* yttrium scandium copper oxide YScCu2O4 (P-3m1, No. 164): r²SCAN computed lowest direct bandgap 2.741 eV
* C4H12CdI2N4Se4 (Fdd2, No. 43): HSE06+D3(BJ) computed lowest direct bandgap 3.067 eV